crystal, space group, case, method, remark, Fermi velocity averaged over the Fermi surface [×10⁵ m/s]
BaSn₃, "P6₃/mmc, hexagonal", r²SCAN geometry, r2SCAN, -, 10.2
Ni₂Ta₉S₆, "P6̄2m, hexagonal", r²SCAN geometry, r²SCAN + SOC, -, 1.97
RhGe₄, "P3₁21, trigonal", r²SCAN geometry, PBEsol, -, 3.58
BaPtSi, "P2₁3, cubic", r²SCAN geometry, PBEsol, -, 4.90
Zr₂Ni₂Sn, "P4₂/mnm, tetragonal", r²SCAN geometry, r2SCAN, -, 2.96
WAl₄, "Cm, monoclinic", r2SCAN-optimized geometry with lattice parameters c < a < b, HSE06, -, 4.22
La₇Ni₁₆, "I4̄2m, tetragonal", r²SCAN geometry, LAK, -, 1.84
Pd5SnP, P4/mmm, r2SCAN structure, r²SCAN + SOC, -, 6.05
Y₃ReB₇, "Cmcm, orthorhombic", r2SCAN-optimized geometry with lattice parameters a < c < b, r2SCAN, -, 2.43
Pt₇Cu, "Fm3̄m, cubic", r²SCAN geometry, LAK, -, 5.61
hexagonal CuS, -, r²SCAN geometry, r2SCAN, -, 5.26
LiBaGe₂, "Pnma, orthorhombic", "at the r2SCAN equilibrium geometry, lattice constants ordered b < a < c", PBEsol, -, 5.88
La₂Al₃Ge₄, "Cmce, orthorhombic", r2SCAN-optimized geometry with lattice parameters a < c < b, LAK, -, 6.31
Ni₂GeP, "Pbcm, orthorhombic", "r2SCAN-relaxed structure, c < b < a", HSE06, -, 8.51
ScNi₂, "Fd3̄m, cubic", r²SCAN geometry, r2SCAN, -, 3.36
La₇Os₄C₉, "C2/m, monoclinic", "r2SCAN-relaxed structure, b < c < a", PBEsol, -, 1.88
LaPdSn₂, "Cmcm, orthorhombic", r2SCAN-optimized geometry with lattice parameters a < c < b, r2SCAN, -, 6.70
Nb₃B₄, "Immm, orthorhombic", "r²SCAN geometry, a < b < c setting", HSE06, -, 8.18
Y₄PtGa₁₂, "Im3̄m, cubic", r²SCAN geometry, r2SCAN, -, 6.97
L12 Al₃Zr, -, r²SCAN geometry, r2SCAN, -, 9.19
SrTl₂, "P6₃/mmc, hexagonal", r²SCAN geometry, LAK, -, 6.46
La3TiSb5, P63/mcm, r2SCAN structure, PBEsol, "without dispersion, so weakly bound layers or chains may lie too far apart", 6.21
Cu₅Sn₂Te₇, "C2, monoclinic", "r2SCAN-relaxed structure, b < c < a", HSE06, "without dispersion, so weakly bound layers or chains may lie too far apart", 5.30
Al₅Mo, "R3̄c, rhombohedral", r²SCAN geometry, r2SCAN, -, 6.86